## HfZrRh2Cu2In2 (space group P-4m2, tetragonal)
r2SCAN results
real part of the relative permittivity at 633 nm: 5.2
imaginary part of the dielectric function at 633 nm: 9.7

## CaMg7Ni5 (space group Imm2)
r2SCAN results
avg. Bader vol. (Ca): 14.4 Å^3
avg. Bader vol. (Mg): 7.9 Å^3
avg. Bader vol. (Ni): 29.1 Å^3

## C10H16MnO9S (space group P21, monoclinic)
r2SCAN+rVV10 results
V/N: 9 A^3/atom

## zirconium iron silicide ZrFe3Si2 (space group C2/m, monoclinic)
r2SCAN results
V/N: 14 A^3/atom